{"formula": "diamond-cubic Ge", "sg": "Fd-3m", "case": "In on Ge's site next to S on Ge's site, at the measured lattice, charge 0, spin 1/2, about C3v symmetry, nucleus: Ge with 4 Ge at 2.45 Å, 6.1 Å from the atom with the most spin, mean of 6 alike", "xc": "r2SCAN on HSE06 geometries", "remark": "the cell is far too small for this state; sensitive to the k-mesh; the isotropic part lacks core polarization", "a_iso(⁷³Ge) [MHz]": -17.7, "⁷³Ge dipolar hyperfine constant T (A∥ = a_iso + 2T) [MHz]": -0.47}
{"formula": "tetragonal GeO2", "case": "copper on the germanium site, charge -2, spin 1/2, about C2h symmetry, nucleus: Ge with 6 O at 1.83 to 1.96 Å, 3.38 Å from the atom with the most spin, mean of 2 alike", "xc": "hybrid DFT (HSE06)", "remark": "the isotropic part lacks core polarization", "a_iso(⁷³Ge) [MHz]": -2.22, "⁷³Ge dipolar hyperfine constant T (A∥ = a_iso + 2T) [MHz]": -0.19}